Computed values

Within r2SCAN, TiW in No. 227 is found to have a highest phonon frequency of 276 cm-1, a mean phonon frequency of 168 cm-1, a Debye temperature of the mean phonon frequency of 323 K, a widest phonon gap of 16 cm-1, a zero point energy of 31.3 meV/atom and an isochoric specific heat at 298 K of 0.203 J/(g K).

Within r2SCAN, YAsO3 in R3m is found to have a highest phonon frequency of 776 cm-1, a highest longitudinal phonon frequency at gamma of 750 cm-1, a mean phonon frequency of 333 cm-1, a Debye temperature of the mean phonon frequency of 639 K, a widest phonon gap of 70 cm-1 and a zero point energy of 61.9 meV/atom.